The (100) surface of WMoC2 (Imm2) (7.3 Å film) was studied in PET-OMAD-S (machine-learned potential), where its surface energy γ equals 3.81 J/m^2.
Within PET-OMAD-S (machine-learned potential), a (100)-oriented HfNi2Si2 surface (#139) (7.4 Å slab) is found to have a surface energy γ of 2.25 J/m^2.
N substituting for O (6-fold site) in Sr2HfTiO6 (I4/m) (1 in 18) was studied in PBE (remark: doubtful), where its cell spin magnetic moment equals 1 Bohr magnetons and its maximum site-projected spin moment equals 0.446 Bohr magnetons.
A neutral missing N atom (next to 3 Ge) in ordered Ge1.5Si1.5N4 (#174) (28-atom supercell) was studied in PBEsol, where its cell spin magnetic moment equals 1 Bohr magnetons and its maximum site-projected spin moment equals 0.049 Bohr magnetons.
Sn substituting for Tl in Li3TlTe3 (Pm-3m) (1 in 8) was studied in MACE-MPA-0 (machine-learned potential), where its substitution energy E_sub equals -0.60 eV.
Within PBEsol, BaSrHfTiO6 (Pmmm) is found to have an E_form of -3.35 eV per atom.
A neutral missing Ge atom (site 1 of 3) in ordered Ge0.25Si0.75 (#156) (48-atom supercell) was studied in PBEsol (remark: doubtful), where its cell spin magnetic moment equals 0.161 Bohr magnetons and its maximum site-projected spin moment equals 0.027 Bohr magnetons.
a (11-20)-oriented NbWMo surface (#156) (11.2 Å slab) was studied in PBEsol, where its density of states N(E) averaged over approximately EF ± 0.2 eV equals 0.707 states/eV per atom.
Within PBE, Li4MgBi3 (#139) is found to have a volume of 23.2 Å³ per atom.
CsI (#225) was studied in PBEsol, where its unit-cell parameter a equals 7.645 Å, its volumetric mass density equals 3.862 g/cm^3, its nearest-neighbor distance averaged over all atoms equals 3.822 Å and its average bond length from I to its 6 closest atoms equals 3.822 Å. When CsI (Fm-3m) is measured, a = 7.66 Å (β, rock-salt). When CsI (cubic, Pm-3m) is measured, the density is 4.51 g/cm³ (298 K).
A 2D sheet of TaSTe (#160) (3L) was studied in PBE+D3(BJ) (remark: doubtful), where its WF equals 4.80 eV.
a (100)-oriented Ag2CoSn surface (#129) (8.2 Å slab) was studied in optB88-vdW (remark: doubtful: it includes the strain energy of another functional's geometry), where its surface energy γ equals 1.17 J/m^2.
Within PBEsol, MgIn2S4 (#227) is found to have a volumetric mass density of 4.077 g/cm^3, a nearest-neighbor distance averaged over all atoms of 2.508 Å, a unit-cell parameter a of 10.76 Å and an average bond length from Mg to its 4 closest atoms of 2.466 Å. Experiment gives MgIn2S4 (Fd-3m) a density of 4.132 g/cm³ (spinel, X-ray density) and a = 10.687 Å (spinel).
Within MACE-MPA-0 (machine-learned potential), a neutral N vacancy (site 3 of 3) in YSc5N6 (P-3m1) (36-atom cell, from the pure elements) is found to have a formation energy E_f of 3.06 eV.
A 2D sheet of Mo2WSe3Te3 was studied in PBEsol (remark: doubtful), where its electron affinity (EA) equals 4.10 eV.
A 2D sheet of Sc2Ge2S5 (#164) (2L) was studied in rev-vdW-DF2, where its electron affinity (EA) equals 5.20 eV.
Within PET-OMAD-S (machine-learned potential), ordered Mg0.5Hg0.5S (#123) is found to have an E_form of -0.75 eV per atom.
Within LDA, Cs8Mg4SbAs3I4 (P1) is found to have an average bond length from Sb to its 2 closest atoms of 2.724 Å.
Within PBEsol+D3(BJ), Bi4AsTeSe3Br (#8) is found to have an energy of mixing ΔE_mix (reference states: Bi4AsTe4Br and Bi4AsSe4Br, both in space group C2/m) of 5.826 meV per atom.
a (111)-oriented bcc W surface (22.8 Å slab) was studied in rVV10 (remark: doubtful: it includes the strain energy of another functional's geometry), where its surface energy γ equals 3.79 J/m^2. As measured, W (Im-3m) has a mean surface energy of 3 J/m².
The (11-20) surface of Mg3P2 (P-3m1) (12.4 Å film) was studied in HSEsol, where its theoretical VBM–CBM gap equals 1.59 eV. Experimentally, bulk Mg3P2 (Ia-3) has a band gap of 1.6 eV (approximate value).
Within rev-vdW-DF2, a sheet of Hf2PS2Cl (Pm) (2 layers) (remark: doubtful) is found to have an E_vac − E_VBM of 5.58 eV.
Within PBEsol, a (001)-oriented W2MoSi6 surface (#21) (13.2 Å slab) is found to have a WF of 4.34 eV.
Within Tersoff (force field), Si9C (#160) (remark: without LO-TO splitting) is found to have a top zone-centre optical mode of 1117 cm^-1.